{"formula": "Mg2La2Sb2As", "sg": "I4/mmm", "xc": "MACE-MPA-0 (machine-learned potential)", "Hill-averaged shear modulus GH [GPa]": 27.92, "isotropic Young's modulus in the Voigt–Reuss–Hill (VRH) scheme [GPa]": 71.03, "elastic constant C11 [GPa]": 108.8, "elastic constant C12 [GPa]": 31.75, "elastic constant C13 [GPa]": 19.23, "elastic constant C33 [GPa]": 109.8}
{"formula": "LiTiRhSn", "sg": "F-43m", "xc": "PET-OMat-S (machine-learned potential)", "Hill-averaged shear modulus GH [GPa]": 58.88, "isotropic Young's modulus in the Voigt–Reuss–Hill (VRH) scheme [GPa]": 153.3, "elastic constant C11 [GPa]": 179.0, "elastic constant C12 [GPa]": 104.4, "elastic constant C44 [GPa]": 80.00, "Poisson's ratio (Voigt–Reuss–Hill average)": 0.302}
{"formula": "BaMn2PAs", "sg": "I4mm", "xc": "MACE-MPA-0 (machine-learned potential)", "Hill-averaged shear modulus GH [GPa]": 45.58, "isotropic Young's modulus in the Voigt–Reuss–Hill (VRH) scheme [GPa]": 114.9, "elastic constant C11 [GPa]": 131.7, "elastic constant C12 [GPa]": 48.62, "elastic constant C13 [GPa]": 58.58, "elastic constant C33 [GPa]": 125.3}
{"formula": "MnAu4Zn3", "sg": "I4/mmm", "xc": "MACE-MPA-0 (machine-learned potential)", "Hill-averaged shear modulus GH [GPa]": 19.28, "isotropic Young's modulus in the Voigt–Reuss–Hill (VRH) scheme [GPa]": 54.83, "elastic constant C11 [GPa]": 166.1, "elastic constant C12 [GPa]": 72.15, "elastic constant C13 [GPa]": 114.9, "elastic constant C33 [GPa]": 121.5}